TiNBr (P4/nmm), wavelength: 850, thickness: 1500, diameter: 30, bias: 3, gap: HSE06, bands: hse06, shift: -0.2 / a photodiode's simulation (drift-diffusion from r2SCAN and HSE06, with an input set by hand) (remark: with an input set by hand) / QE at 850 nm: 100 % / saturation current density J$_{sat}$: 1896.5 A/cm²
Ti$_{15}$MoN$_{17}$Br$_{15}$ (P4mm, tetragonal), wavelength: 850, thickness: 1500, diameter: 30, bias: 3, gap: HSE06, bands: hse06 / a photodiode's simulation (drift-diffusion, with HSE06's gap and carriers and r2SCAN's spectrum) / QE at 850 nm: 100 % / saturation current density J$_{sat}$: 1989.1 A/cm²
Ti$_2$N$_2$ICl (Pmma, orthorhombic), wavelength: 850, thickness: 1500, diameter: 30, bias: 3, gap: HSE06, bands: hse06 / a photodiode's simulation (drift-diffusion, with HSE06's gap and carriers and r2SCAN+rVV10's spectrum) / QE at 850 nm: 96 % / saturation current density J$_{sat}$: 1997.3 A/cm²
Si$_{11}$As$_4$ (F$\bar{4}$3m, cubic), wavelength: 850, thickness: 600, diameter: 5, bias: 1.2, gap: G0W0, bands: hse06 / a photodiode's simulation (drift-diffusion, with G0W0's gap, HSE06's carriers and r2SCAN's spectrum) / QE at 850 nm: 56 % / saturation current density J$_{sat}$: 29375.8 A/cm²
In$_7$Sb$_3$Te$_6$ (F222, orthorhombic), wavelength: 850, thickness: 800, diameter: 10, bias: 2.8, gap: HSE06, bands: hse06 / a photodiode's simulation (drift-diffusion, with HSE06's gap and carriers and r2SCAN's spectrum) / QE at 850 nm: 96 % / saturation current density J$_{sat}$: 14556.4 A/cm²
LiZrPdIn (F-43m), wavelength: 850, thickness: 800, diameter: 10, bias: 2.8, gap: HSE06, bands: hse06 / a photodiode's simulation (drift-diffusion, with HSE06's gap and carriers and r2SCAN's spectrum) / QE at 850 nm: 97 % / saturation current density J$_{sat}$: 8103.2 A/cm²